Relaxed structures from a DFT study of Bi on Si's site next to Te on Si's site in Si (Fd-3m)

They can include metastable forms and reference structures, such as a clean host or a free molecule. Learned potentials proposed many of the starting structures, and made any amorphous part.

A periodic cell (BiSi254Te, charge +3), relaxed in HSE06:
256
Lattice="-10.8781 10.8781 10.8781 10.8781 -10.8781 10.8781 10.8781 10.8781 -10.8781" pbc="T T T"
Si 9.517 9.519 -9.516
Si 10.883 8.165 -8.162
Si 8.159 10.876 -8.159
Si 9.53 6.813 -6.798
Si 6.801 14.943 -6.8
Si 13.594 8.154 -5.453
Si 5.441 5.454 -5.435
Si 8.154 8.159 -5.447
Si 10.876 10.876 -5.447
Si 8.161 13.59 -5.438
Si 5.456 16.289 -5.414
Si 9.526 4.084 -4.074
Si 6.802 6.808 -4.075
Si 12.238 6.796 -4.093
Si 4.078 9.52 -4.079
Si 9.506 9.525 -4.094
Si 6.785 12.239 -4.091
Si 4.072 14.942 -4.067
Si 4.095 4.122 -4.036
Si 13.583 5.404 -2.755
Si 5.441 2.723 -2.704
Si 8.153 5.436 -2.723
Si 2.713 5.463 -2.696
Si 10.852 8.142 -2.748
Si 5.435 8.161 -2.719
Si 2.721 10.878 -2.72
Si 8.134 10.873 -2.741
Si 5.438 13.59 -2.715
Si 2.724 16.296 -2.695
Si 20.396 1.356 -1.356
Si 1.363 4.079 -1.356
Si 6.802 4.083 -1.351
Si 12.238 4.065 -1.363
Si 17.685 4.068 -1.368
Si 14.987 6.737 -1.421
Si 9.508 6.797 -1.361
Si 1.366 9.517 -1.362
Si 6.79 9.521 -1.362
Si 12.199 9.546 -1.416
Si 4.076 12.235 -1.358
Si 9.476 12.253 -1.4
Si 6.789 14.962 -1.363
Si 4.076 17.675 -1.351
Si 4.083 1.365 -1.347
Si 9.53 1.36 -1.346
Si 4.082 6.811 -1.347
Si 1.359 14.945 -1.346
Si 1.354 20.393 -1.347
Si 13.432 7.975 -0.183
Si 10.802 10.86 -0.051
Si -0.003 0.001 0.006
Si 5.439 -0.001 0.006
Si 10.883 -0.004 0.006
Si 16.311 -0.001 0.006
Si 2.718 2.722 0.006
Si 8.154 2.712 0
Si 13.594 2.706 -0.004
Si 19.038 2.715 0.003
Si 0.004 5.438 0.003
Si 5.435 5.439 0.002
Si 10.852 5.41 -0.017
Si 16.315 5.411 0.001
Si 2.72 8.165 0.006
Si 8.143 8.151 -0.007
Si 0.013 10.881 -0.004
Si 5.433 10.877 0
Si 2.723 13.592 0.006
Si 8.143 13.601 -0.002
Si 0.007 16.322 0
Si 4.077 -1.357 1.361
Si 9.517 -1.358 1.36
Si 14.955 -1.359 1.362
Si 1.363 1.356 1.36
Si 6.796 1.357 1.363
Si 12.239 1.354 1.363
Si 17.679 1.353 1.359
Si -1.341 4.06 1.354
Si 4.078 4.08 1.362
Si 9.506 4.064 1.366
Si 14.96 4.052 1.357
Si 12.199 6.742 1.387
Si 1.366 6.797 1.359
Si 6.79 6.796 1.363
Si -1.333 9.515 1.357
Si 4.078 9.521 1.362
Si 9.481 9.521 1.363
Si 1.365 12.236 1.363
Si 6.785 12.243 1.356
Si -1.345 14.969 1.366
Si 4.077 14.958 1.36
Si 1.362 17.679 1.363
Si 5.433 -2.714 2.719
Si 10.875 -2.714 2.721
Si 16.317 -2.714 2.718
Si 2.72 0 2.718
Si 8.159 0 2.718
Si 13.598 -0.002 2.719
Si 0.009 2.71 2.722
Si 5.433 2.714 2.716
Si 10.876 2.711 2.717
Si 16.321 2.706 2.723
Si -2.685 5.404 2.734
Si 2.721 5.438 2.72
Si 8.134 5.418 2.714
Si 13.599 5.401 2.718
Si 10.802 8.107 2.701
Si 0.013 8.154 2.723
Si 5.433 8.158 2.718
Si -2.682 10.876 2.718
Si 2.721 10.878 2.719
Si 8.131 10.881 2.723
Si 0.008 13.599 2.717
Si 5.433 13.6 2.721
Si -2.699 16.342 2.714
Si 2.719 16.317 2.718
Si 9.518 -4.076 4.076
Si 14.961 -4.066 4.085
Si 1.361 -1.357 4.074
Si 6.801 -1.361 4.073
Si 12.241 -1.36 4.076
Si 17.675 -1.357 4.077
Si -1.361 1.359 4.075
Si 4.076 1.358 4.074
Si 9.517 1.355 4.078
Si 14.954 1.354 4.078
Si 1.361 4.08 4.075
Si 6.785 4.067 4.08
Si 12.228 4.063 4.089
Si 14.93 6.742 4.118
Si -1.346 6.796 4.078
Si 4.076 6.801 4.077
Si 9.476 6.758 4.095
Si -4.023 9.546 4.118
Si 1.365 9.522 4.078
Si 6.785 9.515 4.084
Si -1.344 12.247 4.089
Si 4.079 12.234 4.076
Si 9.495 12.234 4.076
Si -4.039 14.999 4.095
Si 1.364 14.958 4.078
Si 6.795 14.958 4.076
Si 12.035 9.307 4.282
Si 10.872 -5.431 5.445
Si 8.159 -2.717 5.434
Si 13.596 -2.714 5.442
Si 5.443 0.003 5.426
Si 10.887 0.003 5.43
Si 16.311 -0.004 5.434
Si 2.721 2.721 5.431
Si 8.161 2.72 5.432
Si 13.599 2.711 5.441
Si 0.007 5.437 5.44
Si 5.438 5.444 5.431
Si 10.873 5.427 5.443
Si 2.723 8.165 5.434
Si 8.143 8.156 5.443
Si 0.008 10.876 5.441
Si 5.433 10.879 5.442
Si -2.708 13.602 5.443
Si 2.717 13.588 5.43
Si 8.15 13.603 5.445
Si -0.001 16.315 5.432
Si 5.436 16.316 5.434
Si -2.691 8.142 5.465
Si 13.616 8.107 5.515
Si -5.388 10.86 5.515
Si 10.812 10.898 5.505
Si 6.807 -4.088 6.788
Si 12.241 -4.076 6.799
Si 4.082 -1.363 6.772
Si 9.537 -1.366 6.78
Si 1.35 1.369 6.783
Si 6.801 1.359 6.785
Si 12.239 1.355 6.799
Si -1.365 4.084 6.791
Si 4.072 4.091 6.784
Si 9.513 4.071 6.804
Si -4.078 6.797 6.809
Si 1.359 6.813 6.787
Si 6.789 6.796 6.803
Si 12.222 6.758 6.841
Si -6.802 9.521 6.836
Si -1.345 9.525 6.811
Si 4.077 9.519 6.799
Si 9.475 9.502 6.842
Si 1.364 12.237 6.799
Si 6.795 12.235 6.799
Si -4.039 12.253 6.841
Si 4.085 14.938 6.78
Si 5.437 -2.718 8.13
Si 2.721 -0.002 8.12
Si 8.193 0.014 8.123
Si -0.005 2.724 8.147
Si 5.456 2.745 8.13
Si 2.724 5.464 8.138
Si 10.872 -8.153 8.167
Si 8.159 -5.44 8.158
Si 10.882 -2.717 8.157
Si 10.885 2.72 8.156
Si -2.717 5.436 8.164
Si 8.161 5.444 8.156
Si -5.432 8.151 8.174
Si 0.007 8.159 8.163
Si 5.437 8.163 8.159
Si 10.874 8.156 8.174
Si -8.162 10.881 8.186
Si -2.699 10.873 8.183
Si 2.719 10.876 8.158
Si 8.135 10.884 8.182
Si -0.001 13.59 8.156
Si 5.436 13.593 8.157
Si 9.529 -4.087 9.51
Si 6.86 -1.39 9.457
Si 4.051 1.398 9.462
Si 9.532 1.359 9.516
Si 1.344 4.121 9.478
Si 6.8 4.089 9.517
Si -1.364 6.808 9.515
Si 4.076 6.807 9.516
Si 9.514 6.796 9.527
Si -4.077 9.521 9.527
Si 1.362 9.521 9.52
Si 6.786 9.516 9.531
Si 4.08 12.232 9.516
Si 5.622 0.165 10.695
Si 2.738 2.795 10.827
Si 8.186 -2.718 10.88
Si 8.187 2.745 10.861
Si -5.441 5.439 10.882
Si -0.004 5.454 10.876
Si 5.446 5.455 10.871
Si -8.158 8.158 10.884
Si -2.72 8.16 10.882
Si 2.72 8.164 10.878
Si 8.158 8.163 10.88
Si 1.157 1.562 12.026
Te 4.185 -1.466 12.132
Si 6.86 -4.141 12.208
Si -1.403 4.122 12.222
Si 4.076 4.116 12.241
Si -4.092 6.811 12.235
Si 1.354 6.812 12.234
Si 6.801 6.807 12.241
Si 6.855 1.398 12.266
Si -0.067 2.786 13.617
Si 5.49 2.795 13.579
Si -2.743 5.462 13.604
Si 2.716 5.466 13.601
Si 5.622 -2.903 13.763
Bi 2.517 0.202 13.8
Si 1.363 4.102 14.954
Si -6.798 6.797 14.951
Si 4.29 1.562 15.16
Si 2.7 2.786 16.384
Si 1.363 1.356 17.7
Si -1.359 4.078 17.676

A periodic cell (BiSi254Te, charge +1), relaxed in HSE06:
256
Lattice="-10.8781 10.8781 10.8781 10.8781 -10.8781 10.8781 10.8781 10.8781 -10.8781" pbc="T T T"
Si 10.831 8.151 -8.135
Si 14.913 6.769 -6.752
Si 9.501 12.244 -6.793
Si 12.109 9.454 -6.671
Si 10.874 5.438 -5.436
Si 16.325 5.423 -5.424
Si 8.149 8.159 -5.432
Si 13.574 8.151 -5.393
Si 10.823 10.898 -5.385
Si 8.148 13.604 -5.433
Si 9.516 4.077 -4.078
Si 14.956 4.069 -4.071
Si 6.792 6.799 -4.075
Si 12.228 6.778 -4.051
Si 4.078 9.518 -4.079
Si 6.796 12.233 -4.078
Si 9.486 9.516 -4.048
Si 5.447 2.735 -2.736
Si 10.886 2.725 -2.721
Si 16.318 2.714 -2.715
Si 8.159 5.442 -2.72
Si 13.601 5.428 -2.707
Si 5.436 8.16 -2.717
Si 10.87 8.159 -2.711
Si 8.138 10.877 -2.7
Si 5.437 13.589 -2.724
Si 4.07 17.576 -1.461
Si 4.034 1.407 -1.39
Si 14.956 1.358 -1.358
Si 6.797 4.086 -1.358
Si 12.242 4.075 -1.352
Si 17.671 4.084 -1.36
Si 4.077 6.801 -1.359
Si 9.514 6.799 -1.354
Si 1.362 9.519 -1.358
Si 12.234 9.516 -1.355
Si 4.078 12.233 -1.362
Si 9.517 12.233 -1.358
Si 6.802 14.946 -1.364
Si 6.787 9.517 -1.348
Si 2.529 18.838 -0.199
Si 10.885 0.003 -0.005
Si 16.316 0 0
Si 21.709 0.024 -0.008
Si 8.174 2.735 -0.009
Si 13.599 2.716 0.003
Si 19.027 2.727 0
Si 2.695 2.766 -0.008
Si 5.437 5.444 0.001
Si 10.884 5.444 -0.002
Si 2.719 8.16 0
Si 8.155 8.16 0.003
Si 0.003 10.876 0.003
Si 5.434 10.878 0.004
Si 2.716 13.59 -0.005
Si 8.162 13.589 0.001
Si 5.441 16.301 -0.003
Si 1.23 1.489 1.295
Si 20.382 -1.354 1.365
Si 6.829 1.407 1.404
Si 12.24 1.358 1.36
Si 17.672 1.363 1.357
Si 4.074 4.094 1.365
Si 9.529 4.088 1.36
Si 14.957 4.08 1.359
Si 1.356 6.804 1.357
Si 6.798 6.802 1.361
Si 12.24 6.801 1.36
Si -1.36 9.519 1.359
Si 4.081 9.517 1.358
Si 9.518 9.518 1.36
Si 1.361 12.235 1.36
Si 6.8 12.233 1.36
Si 4.086 14.94 1.353
Si 1.312 17.647 1.404
Bi 2.84 -0.121 2.597
Si 10.885 -2.724 2.722
Si 16.316 -2.719 2.719
Si 8.182 -0.004 2.715
Si 13.597 -0.008 2.711
Si 19.024 0.005 2.724
Si 10.88 2.719 2.716
Si 16.314 2.72 2.717
Si -0.055 2.775 2.739
Si 5.446 2.766 2.743
Si 13.596 5.438 2.716
Si 2.714 5.451 2.724
Si 8.169 5.452 2.715
Si 0 8.161 2.717
Si 5.438 8.16 2.719
Si 10.881 8.162 2.717
Si -2.719 10.879 2.717
Si 2.727 10.878 2.711
Si 8.159 10.876 2.72
Si 0 13.596 2.716
Si 5.443 13.591 2.722
Si 2.723 16.294 2.715
Si 14.956 -4.077 4.077
Si 12.24 -1.359 4.077
Si 17.672 -1.362 4.082
Si 6.829 -1.315 4.126
Si 14.958 1.344 4.063
Si 9.523 1.365 4.085
Si 1.353 4.097 4.085
Si 6.82 4.108 4.089
Si 12.238 4.078 4.076
Si -1.362 6.801 4.074
Si 4.081 6.804 4.082
Si 9.522 6.807 4.075
Si 14.956 6.797 4.075
Si 1.376 9.517 4.063
Si 6.796 9.519 4.077
Si -1.359 12.238 4.076
Si 4.078 12.235 4.077
Si 9.519 12.235 4.079
Si 6.805 14.945 4.081
Si 1.354 14.952 4.085
Si -1.389 17.656 4.089
Si 4.143 1.488 4.207
Si 10.886 -5.44 5.444
Si 16.318 -5.435 5.433
Si 13.599 -2.716 5.435
Si 10.88 -0.003 5.439
Si 16.314 -0.002 5.439
Si 8.16 2.723 5.442
Si 13.593 2.691 5.411
Si -0.007 5.449 5.445
Si 5.439 5.448 5.446
Si 10.872 5.438 5.43
Si 16.315 5.435 5.43
Si -2.716 8.16 5.43
Si 2.721 8.161 5.439
Si 8.154 8.157 5.433
Si 13.594 8.154 5.432
Si 0.028 10.882 5.411
Si 5.435 10.876 5.435
Si 10.878 10.875 5.437
Si -2.719 13.603 5.431
Si 2.722 13.596 5.439
Si 8.159 13.589 5.444
Si 8.174 -2.728 5.454
Si 5.446 0.024 5.485
Si 2.699 2.774 5.493
Si 9.516 -6.797 6.796
Si 14.956 -6.79 6.788
Si 6.797 -4.078 6.805
Si 12.242 -4.071 6.794
Si 4.074 -1.354 6.813
Si 9.529 -1.359 6.807
Si 1.353 1.366 6.816
Si 6.819 1.37 6.827
Si 12.238 1.356 6.797
Si 14.965 4.032 6.751
Si -1.362 4.082 6.801
Si 4.081 4.111 6.83
Si 9.521 4.081 6.8
Si -4.076 6.795 6.787
Si 1.365 6.801 6.8
Si 6.799 6.805 6.803
Si 12.235 6.792 6.786
Si -1.313 9.511 6.751
Si 4.08 9.519 6.799
Si 9.509 9.519 6.788
Si -4.073 12.24 6.786
Si 1.363 12.238 6.797
Si 6.791 12.234 6.794
Si 13.601 -5.426 8.147
Si 13.583 5.361 8.08
Si -5.437 8.156 8.142
Si 10.862 8.15 8.143
Si -2.642 10.893 8.08
Si 8.145 10.874 8.147
Si 10.874 -8.155 8.157
Si 8.159 -5.44 8.161
Si 5.437 -2.718 8.163
Si 10.884 -2.721 8.163
Si 2.714 0.005 8.171
Si 8.169 -0.004 8.171
Si 13.596 -0.003 8.157
Si -0.007 2.726 8.168
Si 5.439 2.727 8.168
Si 10.872 2.711 8.157
Si -2.722 5.441 8.16
Si 8.156 5.439 8.158
Si 2.721 5.459 8.178
Si 0.008 8.16 8.154
Si 5.437 8.162 8.161
Si 2.722 10.879 8.157
Si -3.979 9.528 9.417
Si 12.228 -6.77 9.497
Si 4.077 -4.079 9.521
Si 9.514 -4.073 9.518
Si 6.798 -1.358 9.521
Si 4.081 1.363 9.523
Si 9.522 1.355 9.526
Si 1.365 4.081 9.52
Si 6.799 4.084 9.524
Si 12.235 4.067 9.511
Si -1.348 6.795 9.514
Si 4.08 6.811 9.53
Si 9.512 6.8 9.52
Si 1.364 9.519 9.516
Si 6.796 9.52 9.519
Si 12.19 9.563 9.488
Si -1.348 12.24 9.511
Si 9.489 12.248 9.497
Si -5.241 11.068 10.679
Si 5.436 -5.436 10.879
Si 10.871 -5.43 10.878
Si 2.719 -2.719 10.879
Si 8.155 -2.716 10.879
Si 0 -0.002 10.88
Si 5.438 0 10.879
Si 2.721 2.72 10.88
Si 8.154 2.714 10.876
Si 0.009 5.435 10.879
Si 5.437 5.442 10.881
Si 10.862 5.423 10.87
Si -2.703 8.156 10.876
Si 2.719 8.163 10.882
Si 8.153 8.16 10.879
Te -6.159 8.878 11.598
Si 9.486 -6.767 12.235
Si 6.787 -4.067 12.236
Si 4.081 -1.361 12.236
Si 1.376 1.344 12.236
Si 6.796 1.358 12.238
Si -1.313 4.032 12.23
Si 4.08 4.08 12.238
Si 9.509 4.069 12.238
Si -3.979 6.698 12.247
Si 1.364 6.797 12.238
Si 6.796 6.799 12.239
Si -1.343 9.512 12.231
Si 4.08 9.517 12.236
Si 8.138 -5.419 13.596
Si 5.434 -2.715 13.597
Si 2.727 -0.008 13.597
Si 0.028 2.691 13.602
Si 5.435 2.716 13.595
Si -2.642 5.361 13.612
Si 2.722 5.438 13.598
Si 8.145 5.428 13.593
Si -5.24 7.96 13.788
Si 6.796 -6.797 14.952
Si 1.361 -1.359 14.955
Si 6.8 -1.359 14.953
Si 4.078 1.358 14.955
Si 1.363 4.078 14.957
Si 6.791 4.075 14.953
Si -1.348 6.792 14.959
Si 5.443 0.003 16.31
Si 2.722 2.719 16.315
Si 4.086 -1.366 17.66
Si 1.354 1.366 17.671
Si 2.723 -0.004 19.013

A periodic cell (BiSi254Te, charge +3), relaxed in DD-r2SCAN (8.5% exact exchange):
256
Lattice="-10.8755 10.8755 10.8755 10.8755 -10.8755 10.8755 10.8755 10.8755 -10.8755" pbc="T T T"
Si 10.872 10.877 -10.869
Si 9.514 9.517 -9.514
Si 10.88 8.163 -8.16
Si 8.156 10.874 -8.156
Si 9.527 6.811 -6.796
Si 9.515 12.234 -6.801
Si 6.799 14.94 -6.798
Si 13.59 8.152 -5.451
Si 5.439 5.453 -5.434
Si 8.151 8.157 -5.445
Si 10.873 10.873 -5.446
Si 8.158 13.587 -5.436
Si 5.454 16.284 -5.412
Si 9.523 4.083 -4.073
Si 6.799 6.806 -4.074
Si 12.235 6.794 -4.092
Si 4.077 9.518 -4.077
Si 9.503 9.523 -4.093
Si 6.782 12.236 -4.09
Si 4.071 14.938 -4.066
Si 4.094 4.121 -4.035
Si 13.579 5.402 -2.755
Si 5.439 2.722 -2.703
Si 8.15 5.435 -2.722
Si 2.712 5.461 -2.695
Si 10.849 8.139 -2.747
Si 5.433 8.159 -2.718
Si 2.72 10.875 -2.719
Si 8.131 10.87 -2.74
Si 5.436 13.586 -2.714
Si 2.723 16.292 -2.694
Si 20.39 1.356 -1.355
Si 1.362 4.079 -1.355
Si 12.235 4.064 -1.362
Si 17.68 4.067 -1.367
Si 14.981 6.735 -1.421
Si 9.505 6.795 -1.361
Si 1.364 9.515 -1.361
Si 6.788 9.519 -1.361
Si 12.195 9.543 -1.416
Si 4.074 12.232 -1.357
Si 9.473 12.25 -1.399
Si 6.787 14.958 -1.362
Si 4.074 17.671 -1.351
Si 4.081 1.364 -1.346
Si 9.527 1.36 -1.345
Si 6.799 4.082 -1.35
Si 4.08 6.809 -1.347
Si 1.358 14.942 -1.345
Si 1.353 20.388 -1.346
Si 13.427 7.972 -0.184
Si 10.8 10.858 -0.051
Si 5.437 -0.001 0.006
Si 10.88 -0.004 0.006
Si 16.306 -0.001 0.006
Si 2.717 2.721 0.006
Si 8.151 2.711 0.001
Si 13.59 2.706 -0.004
Si 19.032 2.714 0.004
Si 0.004 5.436 0.003
Si 5.433 5.438 0.002
Si 10.849 5.409 -0.017
Si 16.311 5.41 0.002
Si 8.14 8.15 -0.006
Si 2.718 8.162 0.006
Si 0.012 10.878 -0.004
Si 5.431 10.874 0
Si 2.721 13.589 0.006
Si 8.14 13.598 -0.002
Si 0.007 16.318 0.001
Si 5.435 16.314 0.005
Si 4.075 -1.357 1.361
Si 9.515 -1.358 1.36
Si 14.951 -1.358 1.362
Si 1.362 1.356 1.36
Si 6.794 1.357 1.363
Si 12.235 1.354 1.363
Si 17.674 1.353 1.359
Si -1.341 4.059 1.354
Si 4.077 4.079 1.362
Si 9.503 4.063 1.366
Si 14.956 4.052 1.357
Si 12.195 6.741 1.386
Si 1.364 6.795 1.359
Si 6.788 6.795 1.363
Si -1.334 9.513 1.357
Si 4.076 9.518 1.362
Si 9.479 9.519 1.363
Si 1.364 12.233 1.363
Si 6.783 12.24 1.356
Si -1.345 14.966 1.366
Si 4.075 14.954 1.36
Si 1.361 17.675 1.363
Si 5.431 -2.713 2.719
Si 10.872 -2.713 2.72
Si 16.312 -2.714 2.718
Si 2.718 -0.001 2.717
Si 8.156 0 2.717
Si 13.594 -0.002 2.719
Si 0.008 2.709 2.722
Si 5.431 2.713 2.716
Si 10.873 2.711 2.717
Si 16.316 2.706 2.722
Si -2.684 5.402 2.734
Si 2.72 5.437 2.719
Si 8.131 5.416 2.714
Si 13.595 5.4 2.717
Si 10.8 8.105 2.702
Si 0.012 8.152 2.722
Si 5.431 8.157 2.718
Si -2.683 10.874 2.718
Si 2.72 10.875 2.719
Si 8.129 10.878 2.722
Si 0.007 13.596 2.717
Si 5.431 13.597 2.72
Si -2.699 16.338 2.714
Si 2.718 16.313 2.717
Si 9.515 -4.075 4.076
Si 14.956 -4.066 4.084
Si 1.36 -1.356 4.073
Si 6.798 -1.361 4.073
Si 12.238 -1.359 4.075
Si 17.67 -1.357 4.076
Si 4.074 1.358 4.073
Si 9.515 1.355 4.077
Si 14.95 1.354 4.077
Si 1.36 4.079 4.075
Si 6.782 4.066 4.079
Si 12.225 4.062 4.088
Si 14.926 6.741 4.118
Si -1.346 6.794 4.078
Si 4.074 6.799 4.076
Si 9.473 6.757 4.094
Si -4.023 9.543 4.118
Si 1.364 9.519 4.077
Si 6.783 9.512 4.084
Si -1.345 12.244 4.088
Si 4.077 12.231 4.075
Si 9.492 12.232 4.075
Si -4.039 14.996 4.094
Si 1.363 14.954 4.077
Si 6.792 14.954 4.076
Si 4.078 17.671 4.073
Si 12.032 9.305 4.281
Si 10.869 -5.429 5.444
Si 8.157 -2.716 5.433
Si 13.592 -2.713 5.441
Si 5.441 0.003 5.425
Si 10.884 0.002 5.429
Si 16.306 -0.003 5.433
Si 2.72 2.72 5.43
Si 8.158 2.72 5.431
Si 13.595 2.711 5.44
Si 0.006 5.435 5.439
Si 5.436 5.442 5.43
Si 10.87 5.426 5.443
Si 2.721 8.163 5.433
Si 8.14 8.154 5.442
Si 0.007 10.873 5.44
Si 5.431 10.877 5.44
Si -2.708 13.599 5.443
Si 2.715 13.585 5.429
Si 8.147 13.6 5.444
Si -0.002 16.311 5.431
Si 5.434 16.312 5.433
Si -2.691 8.14 5.464
Si 13.611 8.105 5.513
Si -5.387 10.858 5.513
Si 10.808 10.894 5.504
Si 6.804 -4.086 6.787
Si 12.237 -4.075 6.798
Si 4.08 -1.362 6.771
Si 9.534 -1.365 6.778
Si 1.349 1.368 6.782
Si 6.799 1.359 6.783
Si 12.235 1.355 6.798
Si -1.366 4.083 6.79
Si 4.071 4.09 6.782
Si 9.51 4.07 6.803
Si -4.078 6.795 6.808
Si 1.358 6.811 6.786
Si 6.787 6.794 6.802
Si 12.218 6.757 6.84
Si -6.801 9.519 6.834
Si -1.345 9.523 6.81
Si 4.075 9.516 6.798
Si 9.472 9.499 6.84
Si 1.363 12.234 6.798
Si 6.792 12.232 6.798
Si -4.039 12.25 6.84
Si 4.083 14.934 6.778
Si 5.435 -2.718 8.129
Si 2.72 -0.002 8.12
Si 8.192 0.014 8.121
Si -0.006 2.723 8.145
Si 5.454 2.745 8.128
Si 2.723 5.462 8.136
Si 10.869 -8.151 8.165
Si 8.156 -5.439 8.156
Si 10.879 -2.716 8.156
Si 10.882 2.72 8.155
Si -2.717 5.435 8.162
Si 8.159 5.443 8.154
Si -5.432 8.15 8.172
Si 0.007 8.157 8.162
Si 5.435 8.161 8.157
Si 10.871 8.154 8.173
Si -8.161 10.878 8.183
Si -2.699 10.87 8.182
Si 2.718 10.874 8.156
Si 8.132 10.881 8.18
Si -0.002 13.587 8.155
Si 5.434 13.59 8.156
Si 9.526 -4.086 9.509
Si 6.858 -1.388 9.454
Si 4.051 1.398 9.46
Si 9.529 1.359 9.513
Si 1.343 4.12 9.476
Si 6.798 4.088 9.515
Si -1.365 6.806 9.513
Si 4.074 6.806 9.514
Si 9.511 6.794 9.526
Si -4.077 9.519 9.525
Si 1.361 9.519 9.519
Si 6.784 9.513 9.529
Si 4.078 12.229 9.514
Si 5.621 0.167 10.691
Si 2.735 2.794 10.825
Si 8.183 -2.717 10.877
Si 8.185 2.745 10.859
Si -0.005 5.453 10.873
Si 5.444 5.453 10.869
Si -8.156 8.157 10.881
Si -2.72 8.159 10.88
Si 2.719 8.162 10.876
Si 8.155 8.161 10.878
Si 1.156 1.562 12.024
Te 4.186 -1.468 12.127
Si 6.858 -4.14 12.207
Si -1.403 4.121 12.219
Si 4.074 4.114 12.238
Si -4.092 6.809 12.233
Si 1.353 6.81 12.232
Si 6.798 6.806 12.238
Si 6.853 1.398 12.262
Si -0.067 2.785 13.614
Si 5.488 2.794 13.577
Si -2.743 5.461 13.601
Si 2.715 5.464 13.598
Si 5.621 -2.903 13.761
Bi 2.516 0.202 13.797
Si 1.362 4.101 14.951
Si 4.289 1.562 15.156
Si 2.699 2.785 16.38
Si 1.362 1.356 17.696
Si -1.359 4.077 17.672
